Simulation summary

Within HSE06 hybrid DFT, Ta2NbRh9 in P-3m1 is found to have a formation energy of -0.8 eV per atom.
Within r2SCAN meta-GGA, Pd2GeO6 in C2/m (remark: doubtful: it includes the strain energy of another functional's geometry) is found to have a formation energy of -0.9 eV per atom.
Cs2Sn2O3 in No. 166 was studied in MACE-MPA-0 (machine-learned potential), where its formation energy equals -1.5 eV per atom.
Within PET-OMAD-S (machine-learned potential), CdIn2SiAs2P2 in No. 42 is found to have a formation energy of -0.2 eV per atom.